First-principles data

Q: What does BEEF-vdW give for Zn2ScPd3 [P4/mmm]?
A: The incompressibility is 113 GPa.

Task: estimate the SevenNet-l3i5 (machine-learned potential) result for Cr6AgSe8 [R-3].
Answer: incompressibility 58 GPa